Formula, Method, Remark, Result
individual Mo adatom at the Cu(111) B-step with triangular microfacets, RPBE, "the same calculation in r2SCAN+rVV10 missed its lab check on barriers; the adatom is metastable, as it's lower once it enters or rearranges the surface", "activation energy for adatom hopping along the foot of the step 0.209 eV; activation energy for hopping down over the step edge, starting at the upper edge 0.531 eV; ES barrier for descent by hopping, E_saddle(step) − E_saddle(terrace) 0.515 eV; Ea for step descent by exchange (initial state at the upper step edge) 0.097 eV; ESB for descent by exchange (descent transition state relative to terrace transition state) 0.080 eV"
isolated Ir adatom at an Si-alloyed A-type step edge on Ir(111) (Si in alternate edge sites), r2SCAN+rVV10, this method missed its lab check on barriers; the added element's arrangement is assumed, "activation energy for adatom hopping along the foot of the step 1.314 eV; activation energy for hopping down over the step edge, starting at the upper edge 0.199 eV; Ea for step descent by exchange (initial state at the upper step edge) 0.056 eV"